Simulation summary

LDA run on ScTaCr4 intermetallic (F-43m), neutral chromium-site vacancy, vs. pure elements, 24 atoms/cell (remark: doubtful: it includes the strain energy of another functional's geometry) finished: formation energy = 3.88 eV
PBEsol run on AuAg (P-3m1), neutral Ar interstitial, 36-atom cell, Au-rich finished: formation energy = 7.45 eV
HSE06+D3(BJ) run on Ca2PbI6 (P-31m), neutral I vacancy, 27-atom cell, from the pure elements (remark: doubtful: it includes the strain energy of another functional's geometry) finished: formation energy = 3.73 eV
r2SCAN run on Co13Ni3 intermetallic (Amm2), neutral nickel-site vacancy (next to 10 Co and 2 Ni), Ni-rich case, periodic cell with 32 atoms finished: formation energy = 1.88 eV